* HfPtS4 (space group P-3m1): optB88-vdW lowest ω_opt(Γ) (< 0 if imaginary) 28.35 cm^-1
* CuRhPt4Al6 (space group I4/mmm): DFT-PBEsol lowest ω_opt(Γ) (< 0 if imaginary) 41.57 cm^-1
* antiperovskite La3AlC: DFT-PBEsol lowest ω_opt(Γ) (< 0 if imaginary) -97.93 cm^-1
* Ba2LaRuO6 (space group P-1), biaxially strained by -0.5% in the (100) plane: DFT-HSE06 (remark: not the ground state) lowest ω_opt(Γ) (< 0 if imaginary) 21.44 cm^-1